AuPd₄B (space group C2/m), (111) surface | r²SCAN | surface formation energy 1.53 J m-2
Hg₄SiS₆ (space group Cc) | r2SCAN+rVV10 | magnetic moment 0.00 μB/atom
Pt9Ag17As (space group R3m) | r²SCAN | B_0 135 GPa
Nb₃₆CaSr₅O₉₆ (space group C2) | HSE | calculated band gap E_g 3.40 eV